DFT results

We ran PBEsol on Rh2AlSi2 [P-3m1] and found that its bulk modulus is 182 GPa.
When VGe2 [P6222] is calculated with optB88-vdW, the density of states within about 0.4 eV of the Fermi level is 0.533 states/eV per atom.
When Tl2HSBr [P4mm] is calculated with HSE06, the mean electron effective mass is 0.33 electron masses.
When TaW2Mo [C2/m] is calculated with r2SCAN+rVV10+SOC, the formation energy is -0.08 eV per atom.